Computed values

At the r2SCAN+rVV10 level, a gain peak (mostly the symmetric C-H stretch of CH3 bonded to Si) in the infrared difference spectrum (after less before, reacting groups only, field normal to the surface, 20 cm-1 line width) of the step SiMe3(NMe2) → SiMe3* + NMe2* on bare AlN(10-10) (A<sub>cell</sub> = 0.9 nm²) (remark: the product may have lower forms) shows a vibrational frequency in the harmonic approximation of 3010 1/cm. At the r2SCAN level, N in an interstitial position paired with a Ti atom occupying a Hf lattice site (N<sub>i</sub>–Ti<sub>Hf</sub>) in baddeleyite-type HfO<sub>2</sub> (charge +1, C1 symmetry, local vibrational mode: the only one) (remark: its lab check passed, but had no case like this) shows a vibrational frequency in the harmonic approximation of 911 1/cm, a harmonic LVM frequency (defect nitrogen as ¹⁵N instead of ¹⁴N) of 895 1/cm and a ¹⁸O-labelled mode wavenumber in the harmonic approximation (label replacing one ¹⁶O at 1.43 Å from the N of the defect) of 897 1/cm. According to HSE06 at r2SCAN's lattice, Mg on Al's site next to N on O's site in rhombohedral LaAlO3 in R-3c (charge +3, C1 symmetry, local vibrational mode: the 2nd highest of 2 found about its light atoms, mainly a stretch of O-N) (remark: its lab check passed, but had no case like this; the defect has a further local mode, which wasn't calculated) has a vibrational frequency in the harmonic approximation of 1075 1/cm. At the RPBE at r2SCAN's lattice level, a native N interstitial (N<sub>i</sub>) in GaN (charge +1, Cs symmetry, local vibrational mode: the highest of 2, mainly a stretch of N-N) shows a vibrational frequency in the harmonic approximation of 1485 1/cm. At the ωB97X-D3(BJ) level, gaseous AsH2⁺ (singlet, cation of: arsenic dihydride) shows a harmonic wavenumber of normal mode 1 of 3 in order of increasing frequency of 1034 1/cm, a harmonic wavenumber of normal mode 2 of 3 in order of increasing frequency of 2274 1/cm and a harmonic wavenumber of normal mode 3 of 3 in order of increasing frequency of 2284 1/cm. According to HSE06 at r2SCAN's lattice, C on Si's site next to N on C's site in 4H-SiC in P63mc (4H polytype, charge +1, Cs symmetry, local vibrational mode: the highest of 3) (remark: may lie within the host's longitudinal optical band) has a vibrational frequency in the harmonic approximation of 1035 1/cm. At the HSE06 at r2SCAN's lattice level, substitutional Pt paired with substitutional B (PtSi–BSi) in Si (charge +1, C3v symmetry, local vibrational mode: the only one, 2-fold degenerate) shows a vibrational wavenumber in the harmonic approximation using a cell with 64 sites and a single k point of 617 1/cm. At the ωB97X-D3(BJ) level, gaseous PClBr2⁺ (doublet, cation of: dibromochlorophosphine) shows a harmonic wavenumber of normal mode 1 of 6 in order of increasing frequency of 128 1/cm, a harmonic wavenumber of normal mode 2 of 6 in order of increasing frequency of 158 1/cm, a harmonic wavenumber of normal mode 3 of 6 in order of increasing frequency of 218 1/cm, a harmonic wavenumber of normal mode 4 of 6 in order of increasing frequency of 397 1/cm, a harmonic wavenumber of normal mode 5 of 6 in order of increasing frequency of 548 1/cm and a harmonic wavenumber of normal mode 6 of 6 in order of increasing frequency of 646 1/cm.